| Crystal | Case | Method | Remark | Effective coordination number of Zr | Largest displacement of Zr from its ideal site [Å] | Mean bond length of Er [Å] | Shortest bond of Er [Å] | Effective coordination number of Er | Largest displacement of Er from its ideal site [Å] |
|---|---|---|---|---|---|---|---|---|---|
| Er-substituted BaZrO3 perovskite (2 Er replacing Zr, 1 O vacancy, 8-f.u. cell) | lowest-energy configuration found, zero stress, space group Pmm2 | r²SCAN+rVV10 | not checked against measurements | 6 | 0.04 | 2.140 | 2.033 | 4.9 | 0.09 |